[r2SCAN meta-GGA] Au2Zn2Sn (I4/mmm), 119Sn Mössbauer spectrum: Sn Mössbauer isomer shift with respect to CaSnO3 or SnO2 = 2.78 mm/s, QS(Sn) = -0.22 mm/s, principal component of the electric field gradient at the tin site = 2.68 ×10²¹ V/m², η of the EFG at Sn = 0.00
[r2SCAN meta-GGA] Ca3Sn intermetallic (#176), Mössbauer signal from 119Sn nuclei: Sn Mössbauer isomer shift with respect to CaSnO3 or SnO2 = 1.76 mm/s, QS(Sn) = 0.16 mm/s, principal component of the electric field gradient at the tin site = -1.95 ×10²¹ V/m², η of the EFG at Sn = 0.00
[r2SCAN meta-GGA] Ir4SnSi3 (iridium tin silicide) (#6), Mössbauer signal from 119Sn nuclei: Sn Mössbauer isomer shift with respect to CaSnO3 or SnO2 = 1.51 mm/s, QS(Sn) = 1.02 mm/s, principal component of the electric field gradient at the tin site = -12.1 ×10²¹ V/m², η of the EFG at Sn = 0.35
[r2SCAN meta-GGA] Hf4ZnSnC2 (P-6m2), 119Sn Mössbauer spectrum: Sn Mössbauer isomer shift with respect to CaSnO3 or SnO2 = 2.01 mm/s, QS(Sn) = 2.46 mm/s, principal component of the electric field gradient at the tin site = -29.7 ×10²¹ V/m², η of the EFG at Sn = 0.00